Computed values

Formula & Symmetry & System & Functional & Remark & Result \\
\hline
zincblende boron monoarsenide & - & gold diffusing interstitially, q=+1 & RPA+ on HSE06's orbitals & this method missed its lab check & E_mig for diffusion in three dimensions 0.66 eV \\
SrTiO3 (strontium titanium trioxide) & No. 74 & small electron polaron & r²SCAN & By its imaginary polar vibration the perfect crystal would distort at 0 K, and these numbers are for the undistorted form; no self-trapped carrier was found & polaron self-trapping energy 0.00 eV \\